1. ZrLi2Rb2Te4 (C2), neutral V_Te center, 36-atom cell, from the pure elements: DFT (PBEsol) E_form 3.48 eV
2. Cu3Pt6WMo2 (Cmmm): PET-OMat-S (machine-learned potential) ΔHf -0.28 eV/atom
3. Hf3Ca2O8(100) slab (C2/m), 5.2 Å film: DFT (r2SCAN) average nearest-neighbour interatomic distance 2.072 Å, extent of the slab's atomic coordinates along the surface normal 3.889 Å, minimum interatomic distance 2.053 Å
4. Rh5Cr (P-62m): DFT (PBEsol) electronic DOS in a window of about ±0.2 eV centered on the Fermi energy 1.131 states/eV per atom, Hill shear modulus 131.5 GPa, isotropic Young's modulus in the Voigt–Reuss–Hill (VRH) scheme 343.8 GPa, elastic constant C11 496.8 GPa, elastic constant C12 198.7 GPa, elastic constant C13 182.7 GPa
5. AlGa5PAs5 (Cm): DFT (r2SCAN) a-axis lattice constant 17.36 Å, unit-cell edge length b 3.983 Å, unit-cell edge length c 7.967 Å
6. Cd3Hg4STe6 (Cm): optPBE-vdW (remark: doubtful: it includes the strain energy of another functional's geometry) ΔHf -0.23 eV/atom
7. Cs2Po5 (C2/m): PET-MAD-S 1.6 (machine-learned potential) volume per atom 45.5 Å³ per atom
8. ZrSc2S3 (P63/mmc): DFT (PBEsol) electronic DOS in a window of about ±0.4 eV centered on the Fermi energy 0.459 states/eV per atom